First-principles data

When the Hf5Ga3/6H-SiC(000-1) metal-semiconductor junction is calculated with r²SCAN with HSE06 band edges (remark: this method failed its lab check), the n-type SBH is 1.02 eV and the p-type SBH is 1.89 eV.
We ran r²SCAN+rVV10 with HSE06 band edges on Bi(0001)/Zr-terminated orthorhombic perovskite-type CaZrO3(010) and found that its n-type SBH is 2.93 eV.